At the DFT (PBEsol) level, the delta-Ni2Si(1 0 0) surface (9.8 Å film) shows a surface energy of 2.12 J/m2.

According to DFT-LDA, the La4N2S3(1 0 0) surface in Pnnm, no. 58 (13.6 Å film) (remark: doubtful: it includes the strain energy of another functional's geometry) has a surface energy of 1.25 J/m2.

According to DFT-LDA, the CSi3(11-20) surface in P3m1, no. 156 (8.4 Å film) (remark: doubtful: it includes the strain energy of another functional's geometry) has a surface energy of 0.86 J/m2.

At the r2SCAN meta-GGA level, the alpha-ThSiO4(1 1 0) surface (10.1 Å film) shows a surface energy of 1.25 J/m2.